r2SCAN+rVV10 gives K4Sb2S7 in Fmm2, no. 42 a density of 2.72 g/cm³, an energy above competing phases of 90 meV/atom and a cohesive energy of 3.21 eV/atom. r2SCAN+rVV10 gives Cu2ThSe4 in Cccm, no. 66 a density of 7.10 g/cm³, an energy above competing phases of 125 meV/atom, a cohesive energy of 4.50 eV/atom and a states at Fermi level of 0.48 per eV per atom. r2SCAN+rVV10 gives Li2CrTcO4 in Cm, no. 8 a density of 5.34 g/cm³, an energy above competing phases of 92 meV/atom and a cohesive energy of 5.20 eV/atom. r2SCAN+U gives Rb3V5O14 in P31m, no. 157 a density of 3.50 g/cm³ and an energy above competing phases of -15 meV/atom. r2SCAN+U+rVV10 gives Rb2FeAuCl6 in C2/m, no. 12 a density of 4.04 g/cm³. r2SCAN predicts that Na5TlS4 in Pmn21, no. 31 has a density of 3.02 g/cm³, an energy above competing phases of 24 meV/atom and a cohesive energy of 2.98 eV/atom. r2SCAN+U gives Ca4MnO5 in Pmmn, no. 59 a density of 3.72 g/cm³ and an energy above competing phases of 14 meV/atom. r2SCAN gives Dion–Jacobson CsCa2Nb3O10 in P4/mmm, no. 123 a density of 4.63 g/cm³ and a cohesive energy of 6.31 eV/atom. r2SCAN+rVV10 predicts that RbBiO2 in R-3m, no. 166 has a density of 7.41 g/cm³, an energy above competing phases of 122 meV/atom and a cohesive energy of 3.66 eV/atom. r2SCAN+rVV10 gives NiMnO2(OH)2 in P-3m1, no. 164 a density of 4.22 g/cm³, an energy above competing phases of 60 meV/atom, a cohesive energy of 4.52 eV/atom and a states at Fermi level of 0.16 per eV per atom. r2SCAN predicts that SrYbSb in I4/mmm, no. 139 has a density of 6.32 g/cm³, an energy above competing phases of -37 meV/atom, a cohesive energy of 3.21 eV/atom and a states at Fermi level of 0.51 per eV per atom. r2SCAN+D4 predicts that Si2H4O(OH)Cl in P1, no. 1 has a density of 1.55 g/cm³ and an energy above competing phases of 131 meV/atom. r2SCAN+rVV10 gives TlBiCdTe3 in P-3m1, no. 164 a density of 7.18 g/cm³ and a cohesive energy of 2.66 eV/atom. r2SCAN+U gives ordered Na0.5Li0.5NiO2 in C2/m, no. 12 a density of 4.82 g/cm³ and an energy above competing phases of 8 meV/atom. r2SCAN+U gives MnHfTa2O6 in Imm2, no. 44 a density of 9.59 g/cm³ and an energy above competing phases of 28 meV/atom. r2SCAN predicts that Hf6Rh3Au4Sn7 in R3, no. 146 has a density of 11.02 g/cm³, a cohesive energy of 5.10 eV/atom and a states at Fermi level of 0.55 per eV per atom. r2SCAN predicts that Na2AgBi in P63/mmc, no. 194 has a density of 5.57 g/cm³, an energy above competing phases of 30 meV/atom, a cohesive energy of 2.16 eV/atom and a states at Fermi level of 0.019 per eV per atom. r2SCAN+rVV10 gives Tl2InBSe6 in P1 a density of 6.19 g/cm³, an energy above competing phases of 59 meV/atom and a cohesive energy of 3.34 eV/atom. r2SCAN predicts that K2CoH7 in Cmcm, no. 63 (spin-paired calculation) has a density of 1.92 g/cm³ and a cohesive energy of 2.46 eV/atom. r2SCAN predicts that CuSnF7 in I4mm, no. 107 has a density of 4.56 g/cm³, an energy above competing phases of 109 meV/atom and a cohesive energy of 3.52 eV/atom. r2SCAN+rVV10 gives NbSeBr2 in C2/m, no. 12 a density of 4.95 g/cm³, an energy above competing phases of 36 meV/atom and a cohesive energy of 4.12 eV/atom. r2SCAN gives scheelite-type CaMoO4 in I41/a a density of 4.27 g/cm³ and a cohesive energy of 5.93 eV/atom. In experiments on it, the density is 4.256 g/cm³ (powellite, tetragonal, X-ray). r2SCAN predicts that CaPd2Br6 in P-31c, no. 163 has a density of 5.10 g/cm³ and a cohesive energy of 2.97 eV/atom. r2SCAN gives RbPbO2 in R-3m a density of 7.40 g/cm³, an energy above competing phases of 146 meV/atom, a cohesive energy of 3.50 eV/atom and a states at Fermi level of 0.51 per eV per atom. r2SCAN predicts that CaAu2Sn2 in P4/nmm, no. 129 has a density of 9.19 g/cm³, a cohesive energy of 3.59 eV/atom and a states at Fermi level of 0.328 per eV per atom. r2SCAN predicts that CsVWO6 in P21/m, no. 11 has a density of 5.42 g/cm³ and a cohesive energy of 5.76 eV/atom. r2SCAN predicts that CaMg5Te2O12 in P1 has a density of 4.38 g/cm³, an energy above competing phases of 28 meV/atom and a cohesive energy of 4.83 eV/atom. r2SCAN+rVV10 gives KLi2TaS4 in Ama2, no. 40 a density of 2.90 g/cm³, an energy above competing phases of 66 meV/atom and a cohesive energy of 4.46 eV/atom. r2SCAN+rVV10 gives K2Te in Fm-3m a density of 2.55 g/cm³ and a cohesive energy of 2.65 eV/atom. Experimentally, K2Te (Fm-3m) has a density of 2.5 g/cm³ and a cohesive energy of 2.52 eV per atom (heats of formation). PBE predicts that NiZrF6 in Fm-3m, no. 225 has a density of 3.33 g/cm³, an energy above competing phases of -28 meV/atom and a cohesive energy of 5.22 eV/atom. r2SCAN predicts that Cs4CuO4 in P-43m, no. 215 has a density of 4.69 g/cm³, an energy above competing phases of 179 meV/atom and a cohesive energy of 2.98 eV/atom. PBE gives PtSbS in P213 a density of 9.38 g/cm³, an energy above competing phases of 26 meV/atom, a cohesive energy of 4.16 eV/atom and a states at Fermi level of 0.47 per eV per atom.